Y$_{6}$BiSb$_{2}$O$_{6}$ (space group Fmmm, orthorhombic)
functional: DFT-r2SCAN
average distance between Sb and its 20 nearest neighbours: 3.723 Å